- CuMnPa2O8 (space group P1): r²SCAN m* of holes at 26° from the normal to (100) 2.7 m_e, hole effective mass mh* at 23° from the b* axis 4.0 m_e, m*h (7° off [11−1]) 19 m_e
- PbBiVO5 (space group C2/m): r²SCAN effective electron mass at 10° to the a direction 1.1 m_e, electron mass 10° off the ab-plane normal 1.4 m_e, effective electron mass in the b direction 1.5 m_e
- Na2Se2O7 (space group P-1): r²SCAN dNN(Se–O) 1.61 angstrom, dNN(Na–O) 2.35 angstrom
- Ag4Sn3Te8 (space group R-3m): r2SCAN+rVV10 plasma energy 2.21 eV, r.m.s. Fermi speed 4.02 ×10⁵ m/s, interconnect figure of merit ρλ 41.9 ×10⁻¹⁶ Ω m², smallest principal plasma frequency 1.95 eV, ωp,max 2.33 eV, ρ0λ along the best axis 38.1 ×10⁻¹⁶ Ω m²
- Y6Te5Se (space group C2/m): r2SCAN+rVV10 interband contribution to ε2 at 3 eV 2.6, interband contribution to ε2 at 5 eV 8.8
- Bi2ScO4F (space group P4/mmm): r²SCAN mean Bi Bader volume 19.7 Å^3, mean Sc Bader volume 8.5 Å^3, mean O Bader volume 12.5 Å^3, mean F Bader volume 17.2 Å^3
- LiAg2GaF6 (space group P21/c): r²SCAN effective electron mass in the a direction 0.48 m_e, effective electron mass in the b direction 0.50 m_e, effective mass of electrons along the ab-plane normal 0.50 m_e
- RbBiPo2 (space group R-3m): r2SCAN+rVV10 energy offset between the first and second valence bands 0.00 eV
- LiNp5S8 (space group P1): r²SCAN fully spin-polarised energy range at the top of the valence band 1.46 eV, onset of opposite-spin states above the bottom of the conduction band 0.27 eV
- TaVRh6 (space group P4/mmm): r²SCAN shear modulus 166 GPa, Young's modulus of elasticity 416 GPa, negative ratio of transverse to axial strain 0.26, theoretical density 12.6 g/cm^3, incompressibility K 283 GPa, universal anisotropy factor AU 0.34
- AlSiP3 (space group Pnma): r2SCAN shifted to the HSE06 gap calculated E_onset − Eg 1.42 eV, direct absorption onset at α = 10 μm⁻¹ 2.83 eV, coefficient of direct absorption for 589 nm light 0.36 per μm, photovoltaic efficiency limit of a 0.5 μm film from direct optical transitions 5.3 %
- La3Rh8Pd (space group R-3m): r²SCAN V/N 18 A^3/atom
- Bi2Cu2ScO4Te2 (space group I4/mmm): r2SCAN+rVV10 bare intraband plasma frequency ħω_p 2.81 eV, lowest of the three principal unscreened plasma energies 0.61 eV, lowest plasmon energy ħω_pl 12.15 eV, solar absorptivity of the opaque material 68 %, visible light transmittance of a 10 nm film 63 %, hyperbolic window width 0.58 eV
- CsPbAsCl6 (space group P312): r2SCAN+rVV10 electron density-of-states effective mass 1.0 m_e, NC (300 K) 2.6e+19 cm^-3, splitting between the lowest and second-lowest conduction bands 0.40 eV, hole effective mass 11 m_e, hole density-of-states effective mass 7.6 m_e, valence band effective density of states Nv at 300 K 5.3e+20 cm^-3
- Li2CdIrF8 (space group Cmmm): r²SCAN θCW 0.46 K
- SrAgBiS3 (space group P21/m): r2SCAN+rVV10 V/N 24 A^3/atom
- K2MgZrSe4 (space group P2/m): r2SCAN+rVV10 dNN(Zr–Se) 2.69 angstrom, dNN(Mg–Se) 2.74 angstrom, dNN(K–Se) 3.19 angstrom
- Ag4Zn4Ga (space group I4/mmm): r²SCAN R(450 nm) 77 %, R(550 nm) 77 %, R(633 nm) 79 %, R(650 nm) 79 %
- NaErP2S6 (space group P-1): r²SCAN Na-site Vzz 0.69 ×10²¹ V/m², Na quadrupolar asymmetry parameter ηQ 0.71, Na quadrupolar coupling magnitude 1.73 MHz, frequency of the uppermost Na NQR line 0.935 MHz
- Ag3ZnAl4 (space group Pmn21): r²SCAN ΔHf 0.0 eV per atom
- KZnScF6 (space group Imma): r²SCAN electron effective mass m* 0.63 m_e
- CsNbOCl4 (space group C2): HSE06 calculated direct band gap 3.85 eV, calculated fundamental gap including spin–orbit effects 3.72 eV
- Y4BiPSe2 (space group P2/m): r2SCAN+rVV10 ΔHf -1.8 eV per atom
- AuIn6Bi2 (space group P2/m): r2SCAN+rVV10 hyperbolic window width 0.00 eV, mean ε2 over 800–2500 nm (interband only, no Drude term) 55
- PdCu4Zn (space group C2/m): r²SCAN interband contribution to ε2 at 3 eV 7.9, interband contribution to ε2 at 5 eV 6.8
- W2FeRh9 (space group P4/mmm): r²SCAN magnetization M 0.0 μ_B/atom
- Ti5NbIn2 (space group I4/mmm): r²SCAN dNN(Ti–Nb) 2.81 angstrom, minimum Ti–Ti interatomic distance 2.81 angstrom, dNN(Ti–In) 2.95 angstrom
- LaCo2Al5 (space group Immm): r²SCAN interband contribution to ε2 at 0.5 eV 56, interband contribution to ε2 at 0.75 eV 40, interband contribution to ε2 at 1 eV 28, interband contribution to ε2 at 1.25 eV 21, interband contribution to ε2 at 1.5 eV 18, interband contribution to ε2 at 2 eV 15
- LaNiCu2 (space group P-1): r²SCAN interband contribution to ε2 at 3 eV 13, interband contribution to ε2 at 5 eV 7.1
- Cu2TeS (space group R3m): r²SCAN L* 79, a* 9, color parameter b* 39, CIELAB chroma 40
- ScPtAu2 (space group I4/mmm): r²SCAN average Bader charge of Sc 1.72 e, average Bader charge of Pt -0.78 e, average Bader charge of Au -0.47 e
- CaOsSi (space group P4/nmm): r²SCAN interband contribution to ε2 at 3 eV 11, interband contribution to ε2 at 5 eV 7.4